Simulation summary

With HSE06@PBE, we obtain for the (100) surface of HInO2 (Pmn21) (4.9 Å film) an ionization energy of 7.4 eV.
Calculations on the (110) surface of CuSi2N3 (Cmc21) (9.5 Å film) with r²SCAN yield an ionization energy of 4.6 eV.
With LDA, we obtain for the (001) ordered Ge0.4Si0.6 surface (C2/m) (H-passivated thin film, t = 10.6 Å) an ionization energy of 4.8 eV.
With PBE+D3(BJ), we obtain for a sheet of LiAuI4 (P21/c) (2 layers) an ionization energy of 6.0 eV.